r2SCAN+rVV10 run on MgInAlSe4 (I-4) finished: rms atomic displacement of magnesium per Cartesian direction at 298 K = 0.125 Å, rms atomic displacement of indium per Cartesian direction at 298 K = 0.115 Å, rms atomic displacement of aluminum per Cartesian direction at 298 K = 0.114 Å, rms atomic displacement of selenium per Cartesian direction at 298 K = 0.117 Å
r2SCAN+U run on LiMnPO4 (Cmcm) finished: rms atomic displacement of lithium per Cartesian direction at 298 K = 0.125 Å, rms atomic displacement of manganese per Cartesian direction at 298 K = 0.082 Å, rms atomic displacement of phosphorus per Cartesian direction at 298 K = 0.067 Å, rms atomic displacement of oxygen per Cartesian direction at 298 K = 0.087 Å
r²SCAN run on NaHSO4 (P21/c) finished: rms atomic displacement of sodium per Cartesian direction at 298 K = 0.137 Å, rms atomic displacement of hydrogen per Cartesian direction at 298 K = 0.175 Å, rms atomic displacement of sulfur per Cartesian direction at 298 K = 0.111 Å, rms atomic displacement of oxygen per Cartesian direction at 298 K = 0.141 Å
r²SCAN run on spinel Ni2CoS4 finished: rms atomic displacement of nickel per Cartesian direction at 298 K = 0.072 Å, rms atomic displacement of cobalt per Cartesian direction at 298 K = 0.076 Å, rms atomic displacement of sulfur per Cartesian direction at 298 K = 0.078 Å
r²SCAN run on Bi3TiNbO9 (P21) finished: rms atomic displacement of bismuth per Cartesian direction at 298 K = 0.100 Å, rms atomic displacement of titanium per Cartesian direction at 298 K = 0.073 Å, rms atomic displacement of niobium per Cartesian direction at 298 K = 0.071 Å, rms atomic displacement of oxygen per Cartesian direction at 298 K = 0.097 Å
r²SCAN run on MgPtTeO6 (P-31c) finished: rms atomic displacement of magnesium per Cartesian direction at 298 K = 0.079 Å, rms atomic displacement of platinum per Cartesian direction at 298 K = 0.053 Å, rms atomic displacement of tellurium per Cartesian direction at 298 K = 0.054 Å, rms atomic displacement of oxygen per Cartesian direction at 298 K = 0.072 Å
r²SCAN run on SrRh2Ge2 (I4/mmm) finished: rms atomic displacement of strontium per Cartesian direction at 298 K = 0.086 Å, rms atomic displacement of rhodium per Cartesian direction at 298 K = 0.072 Å, rms atomic displacement of germanium per Cartesian direction at 298 K = 0.077 Å
r2SCAN+rVV10 run on Cd2Sn2As3P (C2) finished: rms atomic displacement of cadmium per Cartesian direction at 298 K = 0.133 Å, rms atomic displacement of tin per Cartesian direction at 298 K = 0.105 Å, rms atomic displacement of arsenic per Cartesian direction at 298 K = 0.109 Å, rms atomic displacement of phosphorus per Cartesian direction at 298 K = 0.107 Å
r2SCAN+rVV10 run on K2LiInAs2 (Cmce) finished: rms atomic displacement of potassium per Cartesian direction at 298 K = 0.138 Å, rms atomic displacement of lithium per Cartesian direction at 298 K = 0.141 Å, rms atomic displacement of indium per Cartesian direction at 298 K = 0.103 Å, rms atomic displacement of arsenic per Cartesian direction at 298 K = 0.107 Å
r²SCAN run on SrP3 (C2/m) finished: rms atomic displacement of strontium per Cartesian direction at 298 K = 0.106 Å, rms atomic displacement of phosphorus per Cartesian direction at 298 K = 0.097 Å
r²SCAN run on Ba2(C3O3N3)(OCN) (P-1) finished: rms atomic displacement of barium per Cartesian direction at 298 K = 0.108 Å, rms atomic displacement of carbon per Cartesian direction at 298 K = 0.107 Å, rms atomic displacement of oxygen per Cartesian direction at 298 K = 0.129 Å, rms atomic displacement of nitrogen per Cartesian direction at 298 K = 0.121 Å
r²SCAN run on CaMgF4 (C2/c) finished: rms atomic displacement of calcium per Cartesian direction at 298 K = 0.081 Å, rms atomic displacement of magnesium per Cartesian direction at 298 K = 0.083 Å, rms atomic displacement of fluorine per Cartesian direction at 298 K = 0.099 Å
r²SCAN run on Ge5Si11 (Cm) finished: rms atomic displacement of germanium per Cartesian direction at 298 K = 0.080 Å, rms atomic displacement of silicon per Cartesian direction at 298 K = 0.080 Å
r²SCAN run on Ag3Cu3P2S8 (P1) finished: rms atomic displacement of silver per Cartesian direction at 298 K = 0.167 Å, rms atomic displacement of copper per Cartesian direction at 298 K = 0.134 Å, rms atomic displacement of phosphorus per Cartesian direction at 298 K = 0.090 Å, rms atomic displacement of sulfur per Cartesian direction at 298 K = 0.110 Å
r²SCAN run on Cs4CaMg3F12 (R-3m) finished: rms atomic displacement of cesium per Cartesian direction at 298 K = 0.117 Å, rms atomic displacement of calcium per Cartesian direction at 298 K = 0.086 Å, rms atomic displacement of magnesium per Cartesian direction at 298 K = 0.091 Å, rms atomic displacement of fluorine per Cartesian direction at 298 K = 0.117 Å
r2SCAN+U run on paramontroseite VO2 (Pnma) finished: rms atomic displacement of vanadium per Cartesian direction at 298 K = 0.067 Å, rms atomic displacement of oxygen per Cartesian direction at 298 K = 0.074 Å